Simulation summary

[r2SCAN] (001) In2SrI4 surface in C2/m, 16.4 Å slab: γ_surf = 0.05 J/m2
[HSE06] (110) CsCl-type CuBe surface, 15.1 Å slab (remark: doubtful: it includes the strain energy of another functional's geometry): γ_surf = 1.82 J/m2
[PBEsol+SOC] MnFe4Ni5 in P4/m, (110) surface, 3.9 Å film: γ_surf = 2.84 J/m2
[r2SCAN] (100) Nb2LaKO6 surface in I-42m, 8.5 Å slab: γ_surf = 1.32 J/m2
[r2SCAN] (11-20) ZnNiBe6 surface in R-3m, 5.5 Å slab: γ_surf = 1.78 J/m2
[r2SCAN+rVV10] (10-10) Cd3S2Te surface in P63mc, 7.4 Å slab: γ_surf = 0.38 J/m2
[HSE06] (100) ordered Hf0.5Zr0.5NbSn surface in I4mm, 8.0 Å slab (remark: doubtful: it includes the strain energy of another functional's geometry): γ_surf = 2.15 J/m2
[HSE06] (110) InAu3Sb2 surface in I4/mmm, 5.6 Å slab (remark: doubtful: it includes the strain energy of another functional's geometry): γ_surf = 0.44 J/m2
[N12] Mg3Au2Zn4 in C2/m, (010) surface, 4.3 Å film (remark: doubtful: it includes the strain energy of another functional's geometry): γ_surf = 0.96 J/m2
[r2SCAN] (10-10) PdCoSb2 surface in P-3m1, 6.8 Å slab: γ_surf = 0.95 J/m2
[r2SCAN] (100) PbBa2F6 surface in Immm, 6.4 Å slab: γ_surf = 0.46 J/m2
[vdW-DF3-opt2] (110) K3Sb2 surface in C2/c, 19.3 Å slab (remark: doubtful: it includes the strain energy of another functional's geometry): γ_surf = 0.27 J/m2
[r2SCAN] (110) SnFe5 surface in C2/m, 14.2 Å slab: γ_surf = 2.23 J/m2
[rVV10] UPt3 in P63/mmc, (0001) surface, 5.0 Å film: γ_surf = 1.61 J/m2
[HSE06] AuCu5Sn6 in P-31m, (11-20) surface, 3.6 Å film (remark: doubtful: it includes the strain energy of another functional's geometry): γ_surf = 0.64 J/m2
[LDA] (11-20) ordered Hf0.5Zr0.5As0.5P0.5 surface in R3m, 5.5 Å slab (remark: doubtful: it includes the strain energy of another functional's geometry): γ_surf = 2.06 J/m2
[PBEsol] (110) Al5Ni4Ru surface in P4/mmm, 4.1 Å slab: γ_surf = 2.01 J/m2
[HSEsol] (101) Zn4AgPd5 surface in P4/mmm, 11.4 Å slab (remark: doubtful: it includes the strain energy of another functional's geometry): γ_surf = 1.71 J/m2
[r2SCAN] Si7C in I-42m, (100) surface, 5.2 Å film: γ_surf = 1.67 J/m2
[r2SCAN] (10-10) Ag5Au surface in P-62m, 17.1 Å slab: γ_surf = 1.02 J/m2
[r2SCAN] MgZnO2 in P4/nmm, (100) surface, 9.0 Å film: γ_surf = 2.06 J/m2
[PET-OMAD-S (machine-learned potential)] (110) Sn4AuSb surface in C2/c, 11.4 Å slab: γ_surf = 0.34 J/m2
[HSE06] (100) MoTa2 surface in C2/m, 12.0 Å slab (remark: doubtful: it includes the strain energy of another functional's geometry): γ_surf = 3.31 J/m2
[HSE06] ScPd in Cmcm, (110) surface, 9.4 Å film (remark: doubtful: it includes the strain energy of another functional's geometry): γ_surf = 1.50 J/m2